{"formula": "V2AlC", "sg": "#194", "case": "point defect Au_C", "xc": "r2SCAN meta-GGA", "atomic magnetic moment of gold [μ_B]": 0, "V_rel [Å³]": 23.9, "minimum Au-V distance [Å]": 2.29, "minimum Au-Al distance [Å]": 2.75}
{"formula": "NbAl3", "sg": "#139", "case": "Au diffusion by exchange with a vacancy, substituting for Al, as a complex with a vacant Al site", "xc": "r2SCAN meta-GGA", "Au magnetic moment at the saddle point [μ_B]": 0, "relaxation volume ΔV_rel at the transition state [Å³]": 5.2, "minimum Au-Al distance at the transition state [Å]": 2.42, "minimum Au-Nb distance at the transition state [Å]": 2.73}